DFT results

According to transition-state theory on optB88-vdW//r2SCAN+rVV10, H2 adsorbed on amorphous TiO₂ with 4.1 OH per nm² after the reaction O-H* + Mo(PhEt)2 → O-Mo(PhEt)(PhEt·H)* (cell footprint 1.46 nm²) (remark: not checked against measurements; one patch of a glass that a learned potential made; the precursor's own reaction is doubtful) has an Arrhenius activation energy for molecular desorption (250 °C) of 0.03 eV, a log10 k_des (k_des in s⁻¹) for desorption of the intact molecule at 150 °C of 11.8, a log10 k_des (k_des in s⁻¹) for desorption of the intact molecule at 250 °C of 11.9, a log10 k_des (k_des in s⁻¹) for desorption of the intact molecule at 350 °C of 12.0 and a log10 k_des (k_des in s⁻¹) for desorption of the intact molecule at 450 °C of 12.0.